DFT results

Q: What does BEEF-vdW give for a Cu atom occupying a Hg lattice site (next to 2 Se and 2 Te) in MgHg3Se2Te2 in #25 (1-in-12 replacement) (remark: doubtful: it includes the strain energy of another functional's geometry)?
A: The substitution energy E_sub is 0.24 eV.

Task: estimate the PET-OMat-S (machine-learned potential) result for the (10-10) surface of Ta2VFe3 in P63/mmc (4.2 Å film).
Answer: E_surf 2.96 J/m2